We ran PBEsol+D3 on In3GaTeSe3 (space group Pm) (-1.5% biaxial strain in the (001) plane) and found that its hole mass (harmonic mean over directions) is 0.185 m_e.
When Ag$_5$CuSn$_2$ (space group Pmm2) (-3% biaxial strain in the (010) plane) is calculated with PBEsol, the density of states within about 0.2 eV of the Fermi level is 0.277 states/eV per atom.
We ran LDA on an atomically thin sheet of NbTe$_2$ and found that its density of states within about 0.2 eV of the Fermi level is 1.203 states/eV per atom and its mean in-plane Young's modulus of the sheet is 28.75 N/m.
When Co2GeSi (space group P21) (+0.5% uniaxial strain along [010]) is calculated with PBE, the lattice constant a is 4.522 Å, the lattice constant b is 4.553 Å, the lattice constant c is 4.537 Å, the density is 7.772 g/cm³, the mean distance to the nearest neighbour is 2.341 Å and the shortest distance from Si to its first shell of neighbours is 2.321 Å.
We ran r²SCAN on NaBiZr$_2$O$_6$ (space group R3) (-2% biaxial strain in the (10-10) plane) and found that its volume is 13.3 Å³ per atom.
When Mn$_2$IrCu (space group C2/m) is calculated with PBEsol, the largest spin moment on one atom is 2.610 μB.
We ran PBEsol on HfZrCN (space group R3m) and found that its density of states within about 0.2 eV of the Fermi level is 0.239 states/eV per atom and its mean Fermi velocity is 8.501 10⁵ m/s.
When RuCo$_3$Si$_8$ (space group C2/m) is calculated with PBE, the volume is 13.4 Å³ per atom.
When GaVTe$_4$ (space group P2/m) is calculated with PBE+D3(BJ), the energy of formation is -0.17 eV per atom.
We ran r²SCAN on Hf$_3$TaTi$_2$N$_6$ (space group C2/m) (-1.5% biaxial strain in the (001) plane) and found that its density of states within about 0.4 eV of the Fermi level is 0.396 states/eV per atom, its energy relative to the unstrained cell is 9.515 meV/atom and its mean in-plane stress, positive in tension is -9.500 GPa.
When PdAu$_2$Bi (space group P3m1) (at 8 GPa) is calculated with r²SCAN, the density of states within about 0.2 eV of the Fermi level is 0.327 states/eV per atom.
We ran SCAN on AuAg (space group P-6m2) (remark: doubtful: it includes the strain energy of another functional's geometry) and found that its energy relative to the R-3m structure is -21.02 meV/atom.
When CoAg (space group R-3m) (at 9 GPa) is calculated with PBEsol, the net moment is 0.85 μB per atom.
When NbZrO$_4$ (space group P-4m2) is calculated with SevenNet-0 (machine-learned potential), the energy of formation is -2.81 eV per atom.
When perovskite KZnF3 (space group Pm-3m) (-2.25% uniaxial strain along [001], other dimensions held) is calculated with PBEsol, the calculated band gap is 3.70 eV.
We ran PBE on NaLiS2 (space group P3m1) (P3m1 order with 75% unlike pairs) and found that its energy relative to the P3m1 order with 50% unlike pairs is -16.16 meV/atom.